DFT-PBEsol predicts that BaCaZr2O6 (Imm2) has a theoretical smallest direct gap of 3.726 eV.
DFT-PBEsol gives MnNiP (P6̄2m) a volume of 10.9 Å³/atom.